Simulation summary

Compound, Symmetry, System, Functional, Largest atomic spin magnetic moment [μB], measured
SnVS2Se2, -, sheet, HSE, 1.344, -
manganese(II) oxide, No. 119, -, GGA-PBEsol, 3.996, "MnO (rock-salt, Fm-3m): ordered moment = 4.7 μB (for Mn)"
Ba₃AgVO₆, No. 167, -, r²SCAN, 0.000, -
MnS, P63/mmc, at 3 GPa, r²SCAN+rVV10, 4.126, "MnS (α, Fm-3m) at ambient pressure: ordered moment = 5 μB (for Mn, low temperature, neutron diffraction)"